We ran PBE0-D3(BJ) on gaseous TaCl5(NH2Me) and found that its shortest Ta-Cl distance (centre to ligand) is 2.269 Å, its longest Ta-Cl distance (centre to ligand) is 2.332 Å, its Ta-N distance (centre to ligand) is 2.328 Å, its intrinsic atomic orbital charge on the central Ta is 1.33 e and its Bader charge on the central Ta is 2.68 e.